Task: estimate the PBEsol result for W on C's site in 3C-SiC (F-43m) (charge +2, W relaxed off the site) (remark: from a small supercell, whose images affect the defect strongly).
Answer: on-site force constant of W (softest direction) 15.9 eV/Å², on-site force constant of W (intermediate direction) 35.3 eV/Å² and on-site force constant of W (stiffest direction) 35.3 eV/Å²

Task: estimate the HSE06 result for a tungsten-on-indium substitution in InP (charge state +1, 2 unpaired electrons).
Answer: on-site force constant of W (in any direction) 17.9 eV/Å²